LiNbO3-type lithium metatantalate, P-for-O substitution, with the pure elements as reservoirs / rev-vdW-DF2 with HSE06 band edges (remark: not checked against measurements) / defect formation energy E^f for a mid-gap Fermi level: 3.33 eV / equilibrium charge state for a mid-gap Fermi level: 5 e
clean W(110), inhibitor layer of hexanethiol (bound by HexSH → C6H13S* + ½ H2), 1.48 nm² cell, 0.7 molecules per nm² / r²SCAN+rVV10 / ⟨d(S–W)⟩ for bonds to the surface: 2.42 Å / mean fragment charge (Bader) for the largest adsorbed piece of a molecule: -0.63 e / Δμ per cell vs. the uninhibited surface (positive for positive end outward): 0.72 e Å
fluorinated monoclinic HfO2(-111), with 18.3 F per nm², ligand transfer F* + SiCl4 → Cl* + SiFCl3, which hands Cl to a top Hf atom (originally bonded to 5 F and 3 O; already with 2 Cl in place of as many F; already 2.8 Å from its original site), 1.31 nm² cell / RPBE//r²SCAN+rVV10 (remark: not checked against measurements; other bonds change too; the starting surface has a lower form; the surface is metastable, as it has a lower form) / reaction energy from the separated reactants to the separated products: 0.14 eV / product desorption energy: -0.21 eV
a 6-atom Ta cluster on Mo(110), unreacted with the surface / r²SCAN+rVV10 (remark: this method missed its lab check) / energy of the heaped or upright form less the flat-lying form: 1.29 eV
planar-constrained hexagonal h-AlN with 33.3% of the cations replaced by Sc, clamped to the wurtzite phase's (0001) plane at -3% biaxial strain, one quasi-random Al32Sc16N48 cell / HSE06 on r²SCAN+rVV10 geometries (remark: not checked against measurements) / ΔE_v (E_v minus that of the wurtzite film, anion-referenced): 1.57 eV / conduction band offset (this phase's CBM minus the wurtzite film's, aligned on the anions): -0.67 eV
AlN(0001) with 3/4 ML NH₂ and 1/4 ML NH₃ on the top-layer Al atoms, reaction N-H* + MoCp2H2 → N-MoH2(C5H5)* + CpH (MoCp2H2 = bis(cyclopentadienyl)dihydridomolybdenum), 1.00 nm² cell, gas at 10 Pa / transition-state theory on optB88-vdW//r²SCAN+rVV10 (remark: r2SCAN+rVV10 missed its lab check on sticking probabilities; the polar slab has an unscreened field) / activation energy for reaction out of the adsorbed state from the Arrhenius equation at 250 °C: 3.01 eV / log10 of the forward rate constant from the adsorbed state (s⁻¹) at 250 °C: -16.5 / log10 of the reaction probability at 250 °C: -26.8
an O vacancy in amorphous In-Ga-Zn oxide (In:Ga:Zn = 1:3:2), 168-atom sample no. 4 / HSE06 + transition-state theory with r²SCAN prefactors (remark: a learned potential made the glass; not checked against measurements; corrected for the glass's own relaxation) / base-10 logarithm of the defect diffusivity in cm²/s at 100 °C, Fermi energy at the conduction band edge, with trapping at charge 0: -25.0 / base-10 logarithm of the defect diffusivity in cm²/s at 200 °C, Fermi energy at the conduction band edge, with trapping at charge 0: -19.8 / base-10 logarithm of the defect diffusivity in cm²/s at 300 °C, Fermi energy at the conduction band edge, with trapping at charge 0: -16.5 / base-10 logarithm of the defect diffusivity in cm²/s at 400 °C, Fermi energy at the conduction band edge, with trapping at charge 0: -14.1
distorted, bare (100) slab of cubic TaN, O atom (in CHO2; bonded to C, and to Ta of the surface; one of 2 alike) of reacted HCOOH (split into CHO2 (on Ta) and H (on N)), coverage 0.65 per nm² / PBEsol ΔSCF on r²SCAN+rVV10 geometries (remark: its lab check passed, but had no case like this; the thin slab distorts; the surface is metastable, as it has a lower form; the slab is probably too thin, so it may be 0.4 eV off; other products may be lower) / binding energy of the O 1s photoemission line (zero at the Fermi level, calibrated using one measured line): 532.59 eV
tetragonal RhIn₃ in P4₂/mnm, r2SCAN structure / LAK + Boltzmann transport with a constant mean free path (remark: the same calculation in r2SCAN missed its lab check; a component's sign depends on the scattering that is assumed) / weak-field ordinary Hall coefficient at 295 K with the magnetic field along the a axis: 4.94 ×10⁻¹⁰ m³/C / low-field ordinary Hall coefficient R_H at 295 K for B ∥ c: -19.2 ×10⁻¹⁰ m³/C / direction-averaged ordinary low-field Hall coefficient R_H at 295 K (negative for electrons): -3.10 ×10⁻¹⁰ m³/C
m-HfO₂(001)/a-SiO₂ heterostructure, O atom (bonded to 1 Si at 1.59 Å and 1 Hf at 1.99 Å with an angle of 130°; bonded to the added Hf; 1.9 Å into the amorphous SiO2 from the interface) at interstitial Hf (charge +4; 1.4 Å into the amorphous SiO2 from the interface) in a stack / PBEsol ΔSCF on HSE06 geometries (remark: atoms' shifts narrowly missed their lab check; one small model of the interface; includes a wider rearrangement of the stack; atoms move off their sites) / O 1s core-level shift relative to the same atom in the defect-free structure: 0.29 eV / initial-state O 1s binding energy shift relative to the same atom in the defect-free structure: 0.90 eV / final-state relaxation contribution to the O 1s BE shift vs. the same atom with no defect: -0.61 eV
the gas-phase ligand exchange Ta(CH3)3Cl2 + BH3 → TaH(CH3)3Cl + BH2Cl / PBE0-D3(BJ)//ωB97X-D3(BJ) (remark: not checked against measurements) / molar reaction enthalpy Δ_rH at T = 298 K: 78.5 kJ/mol
α-moly disilicide, vanadium-for-Mo substitution / RPBE (remark: not checked against measurements) / relaxation volume ΔV_rel: -2.3 Å3 / rate of change of formation energy with (001) in-plane biaxial tensile strain: 75 meV/% / formation energy change per unit tensile strain under [100] uniaxial stress: 28 meV/%
first transition state of Ge-O bond breaking in the wet etching of GeO₂ by aqueous OH⁻ (cluster model GeCl₂(OH)-OGeH₃), 3 further explicit waters, etchant at 1 mol/L, associative path; at this point: Ge-O forms and 2 H transfers / ωB97M-V/SMD//B3LYP-D4 / Ge-O Wiberg bond order (bond to the leaving group): 0.77 / IAO-derived charge of the germanium center: 1.41 e / IAO atomic charge on the departing O atom: -0.94 e / Wiberg bond index (WBI) for the incipient Ge–O bond: 0.28
OH-terminated a-SiO₂, 4.1 OH/nm², etch step (*O)SiF3 + HF(g) → *OH + SiF4(g) (HF breaking the last Si-O back bond; once the site has reacted with 2 HF), at a site where one Si atom starts bonded to F at 1.57, F at 1.57, F at 1.57, O at 1.59 Å, 1.45 nm² cell / ωB97M-V//r²SCAN+rVV10 with a CCSD(T) cluster correction (remark: r2SCAN+rVV10 missed its lab check on barriers; one patch of a glass that a learned potential made; one site of one small amorphous model; the surface is metastable, as it has a lower form) / intrinsic barrier from the adsorbed state: 1.55 eV / transition state energy with respect to the separated reactants: 0.85 eV / reverse barrier height referenced to the adsorbed products: 1.13 eV
Si impurity at the coincidence interface of (110)-oriented Mo and (0001)-oriented Ru, one solute atom per 1.05 nm², matched at 15:16 surface cells, rotated by 24.7°, Ru strained by 3% and 0.9% / r2SCAN (remark: this method missed its lab check; an idealized interface, with no sites tried inside the Ru) / Rice-Wang embrittlement energy per solute atom, signed negative for embrittlers and positive for cohesion enhancers, solute ending up on the Ru fracture surface: -0.08 eV / change in work of separation per unit area (solute on the Ru fracture surface): -0.01 J/m2
amorphous oxide with a metal composition of In:Ga:Zn = 2:1:1, O atom (neighbours Ga at 1.87 Å (which has 5 O), In at 2.06 Å (6 O), In at 2.10 Å (5 O)), defect-free, quenched sample 3, 1 eV broadening, energy scale calibrated to ZnO's measured peak / r²SCAN with half a core hole (remark: such values missed their lab check; a learned potential made the glass) / X-ray absorption onset E_onset at the O K edge (0.25 Mb criterion): 531.58 eV / centre of gravity of the oxygen K-edge X-ray absorption spectrum over 528–548 eV: 538.89 eV / E_peak (O K-edge XAS, peak 1 of 3): 533.8 eV / energy of the 2nd of 3 peaks in the O K-edge XANES: 535.8 eV / energy of the 3rd of 3 absorption maxima at the oxygen K edge: 539.1 eV
an O vacancy in a stack of orthorhombic Hf0.5Zr0.5O2 between TiN(111) electrodes, 1.1 Å from the electrode's outer plane at interface 1, at a site bonded to 3 Ti + 1 Zr, 6.3×10¹³ per cm² / r2SCAN (remark: one site in one model; not checked against measurements) / formation energy with the electron reservoir at the electrode Fermi level and O₂ molecules as the atomic reservoir: 5.72 eV / scavenging energy for moving this site's O to an interstitial site inside the electrode (negative = favourable): 6.87 eV / O scavenging energy, site to pre-existing electrode N vacancy (negative if favorable): 0.86 eV / O transfer energy from this site to the nearer interface (negative = favourable): -0.12 eV
hydroxylated bixbyite In₂O₃(111) (3.4 bridging OH nm⁻²), reaction O-H* + Si2Cl6 → O-Si(SiCl3)Cl2* + HCl (first ligand exchange; SiCl3 = trichlorosilyl), 1.78 nm² cell / ωB97M-V//r²SCAN+rVV10 (remark: not checked against measurements; other bonds change too) / reaction energy from separated reactants to separated products: -1.23 eV
aqueous reaction HF + H14OSi9 (SMILES O[Si]12[SiH2][SiH]3[SiH2][SiH]([SiH2][SiH]1[SiH2]3)[SiH2]2) → H15FOSi9 (SMILES O[Si]1(F)[SiH2][SiH]2[SiH2][SiH]([SiH3])[SiH2][SiH]1[SiH2]2), undissociated molecules at 1 mol/L in pure water, no explicit solvent / ωB97M-V/SMD//B3LYP-D4 (remark: checked against only a few measurements; the continuum hydrates HF too weakly) / Gibbs free energy of reaction at 25 °C: -105.1 kJ/mol / Δ_rE (electronic): -137.9 kJ/mol
Si-Ge bond oxidation in an aqueous medium with H₂O₂ as the oxidizing agent (SiGe represented by a SiH₂(OH)-GeH₃ cluster), 3 further explicit waters, etchant at 1 mol/L, multistep oxidation / PBE0-D3(BJ)/SMD//B3LYP-D4 (remark: this method missed its lab check; ωB97M-V's barriers for Ge and SiGe are far above those from measured etch rates) / overall free-energy barrier ΔG‡ (25 °C, largest climb from the reactants or any earlier minimum): 79.6 kJ/mol / common logarithm of the transition-state theory (TST) rate per bond per second in 1 molar etchant at 25 °C: -1.2
β-Si₃N₄(0001) with 6.0 surface NH₂ and 6.0 surface NH species per square nanometre, reaction N-SiH2(NEt2)* + H → N-SiH2* + HNEt2 (ligand's removal by a hydrogen atom; following N-H* + SiH2(NEt2)2 → N-SiH2(NEt2)* + HNEt2; the grafted Si is bonded to one NH of the surface), 1.50 nm² cell / RPBE//r²SCAN+rVV10 (remark: not checked against measurements) / adsorption energy before reaction (negative if bound): 0.08 eV / reaction energy from separated reactants to separated products: -0.97 eV
polar orthorhombic (Pca21) HfO₂ with In on 6.25% of the cation sites and compensating vacancies on 1.56% of the O sites, (001) film at -2% biaxial strain, one quasi-random Hf30In2O63 cell, single domain, axis 1 the long one and 3 along the polarization as counted from fluorite / LDA (remark: not checked against measurements) / e33 piezoelectric coefficient: -0.77 C m⁻² / e31 piezoelectric coefficient: -0.65 C m⁻² / e32 piezoelectric coefficient: -1.24 C m⁻² / e15 piezoelectric coefficient: 0.09 C m⁻² / e24 piezoelectric coefficient: 0.80 C m⁻²
Cl-covered Si(111), reaction P(SiH3)3(g) + Cl* → P(SiH3)2* + SiH3Cl(g) (exchange with a surface group; the two bonds swap partners) at a surface Si atom, 1.15 nm² cell / r²SCAN+rVV10 (remark: not checked against measurements) / reactant adsorption energy (negative if bound): -0.33 eV / reaction energy from separated reactants to separated products: 0.59 eV / net energy change for adsorption plus surface reaction, starting from separated reactants and excluding product desorption: 0.33 eV / desorption energy of the gas-phase product: 0.25 eV
amorphous oxide with a metal composition of In:Ga:Zn = 1:4:1, In atom (with a share of the trapped electrons; neighbours O at 2.03, 2.21, 2.52 and 2.55 Å; nearest metal Ga at 2.59 Å; 2.82 Å from the defect) at an O vacancy holding one H (charge -1; as H on metal; the missing O was bonded to 3 Ga; nearest metals Ga at 1.8 Å, Ga at 2.0 Å, Ga at 2.3 Å, In at 2.8 Å and Ga at 2.9 Å) / HSE06 ΔSCF on r²SCAN geometries (remark: not checked against measurements; a learned potential made the glass; metals trap two of the electrons, and in HSE06 such forms are almost never as stable as charge +1; includes a lasting rearrangement of the glass; without the cell's charged background, about 0.2 eV higher per unit of positive charge) / In 3d XPS binding energy shift vs. the mean over In atoms in the defect-free film: 0.08 eV
dissociative electron ionisation of an isolated MoOCl₃ molecule giving neutral MoOCl₂, Cl⁺ and 2 outgoing electrons / CCSD(T)//ωB97X-D3(BJ) (remark: not checked against measurements; some of this molecule's thresholds have a large triples correction) / 0 K thermochemical threshold energy: 16.18 eV
a-InGaZnO₄, Zn atom (bonded to 4 O; 3.36 Å from the defect) at an O vacancy holding one H (charge -1; as H on metal; the missing O was bonded to 1 Ga and 2 Zn; nearest metals Ga at 1.8 Å, Zn at 2.1 Å, In at 2.5 Å, Zn at 3.0 Å and Zn at 3.4 Å) / HSE06 on r²SCAN geometries (remark: such values missed their lab check; a learned potential made the glass; metals trap two of the electrons, and in HSE06 such forms are almost never as stable as charge +1; includes a lasting rearrangement of the glass) / C_Q (e²qQ/h) of ⁶⁷Zn: -22.4 MHz
NO adsorbed on Si-terminated t-WSi₂(112) / optB88-vdW//rev-vdW-DF2 (remark: the same calculation in rev-vdW-DF2 missed its lab check; the surface itself rearranges) / adsorption energy E_ads (negative = bound): -2.71 eV / formation energy referenced to gas-phase NH₃, H₂O and H₂: 1.39 eV
Ti(NH)I₄*-to-Ti(HI)NI₃* step over the N/Ti-terminated TiN(100) facet / rev-vdW-DF2 (remark: this method missed its lab check; a much lower path may exist; only an estimate, as no saddle converged) / energy barrier for the surface reaction from the adsorbed initial state: 4.23 eV
clean Ru(0001), reaction [C6H13S]* + RuO4 → [C6H13S]ORuO3* at a full inhibitor layer of hexanethiol (bound by HexSH → C6H13S* + ½ H2; 5.7 per nm²), 1.57 nm² cell / optB88-vdW//r²SCAN+rVV10 (remark: not checked against measurements; the top may be a constrained point on the way into the layer) / E_TS relative to the separated reactants: -0.19 eV
interstitial H near the interface of HfO2 on In-terminated InP(001), 1.5 Å into the InP from interface 2, the lower cation-terminated (001) face of InP against HfO2, bonded to 1 P at charge +1, bonded to 1 P at charge -1 / HSE06 (remark: one site in one model; a charge may be bound only by the small cell; this method missed its lab check) / isotropic In-115 hyperfine coupling constant of the atom with the largest spin density, charge state 0: 4214.6 MHz
gaseous SeBr(NH2), name: amidobromoselenium / ωB97X-D3(BJ) / Hirshfeld partial charge on selenium: 0.13 e / Hirshfeld partial charge on bromine: -0.14 e / Hirshfeld charge of the amido ligand: 0.01 e
Cs on free-standing graphene with a quadruple vacancy formed by removing one C and its three nearest neighbours, where it lands, in a periodic sheet of 68 atoms / r²SCAN+rVV10 / work function on the side with the atom: 3.65 eV